## iridium aluminum fluoride IrAlF6 (R-3)
PET-OMat-S (machine-learned potential) results
shear modulus (VRH average): 37.83 GPa
aggregate Young's modulus Y (VRH): 86.74 GPa
C11: 83.99 GPa
C12: -9.50 GPa
C13: 37.69 GPa
C33: 101.0 GPa

## magnesium mercury sulfide MgHg5S6 (C222)
PBEsol results
shear modulus (VRH average): 15.82 GPa
aggregate Young's modulus Y (VRH): 43.58 GPa
Poisson's ratio (Voigt–Reuss–Hill average): 0.378
longitudinal sound speed in the polycrystalline material: 3.452 km s⁻¹
transverse elastic wave velocity in the polycrystal: 1.530 km s⁻¹
θD from elastic constants: 175.9 K

## BVO (Cmcm)
PET-MAD-S 1.6 (machine-learned potential) results
shear modulus (VRH average): 29.41 GPa
aggregate Young's modulus Y (VRH): 75.98 GPa
Poisson's ratio (Voigt–Reuss–Hill average): 0.292
longitudinal sound speed in the polycrystalline material: 4.239 km s⁻¹
transverse elastic wave velocity in the polycrystal: 2.298 km s⁻¹
θD from elastic constants: 302.3 K

## FrKNaAuTe2 (P3m1)
PET-MAD-S 1.6 (machine-learned potential) results
shear modulus (VRH average): 11.56 GPa
aggregate Young's modulus Y (VRH): 29.43 GPa
C11: 50.10 GPa
C12: 23.07 GPa
C13: 10.71 GPa
C33: 24.11 GPa